Computed values

[one-shot HSE06 on r2SCAN+rVV10 orbitals and geometries] a free-standing (101) film of 6 cation layers cut from tetragonal (P42/nmc) HfO2, indexed on a 3.6 × 3.6 × 5.2 Å cell, bare, doped with 1 Si for Hf per 45 Å² cell, dopants in the middle layers (remark: not checked against measurements): energy of solution of silicon from α-cristobalite, releasing monoclinic HfO₂ = 1.067 eV per Si